First-principles data

TiF4 + SnCl4 → TiClF3 + SnCl3F ligand-exchange transition state in the gas phase, 2-step reaction in the singlet state, step 1
functional: ωB97X-D3(BJ)
Ti-F distance (bond that the reaction breaks): 2.02 Å
Ti-F Mayer bond order (bond that the reaction breaks): 0.37
Sn-Cl distance (bond that the reaction breaks): 2.55 Å
Sn-Cl Mayer bond order (bond that the reaction breaks): 0.54
Ti-Cl distance (bond that the reaction forms): 2.39 Å
Ti-Cl Mayer bond order (bond that the reaction forms): 0.64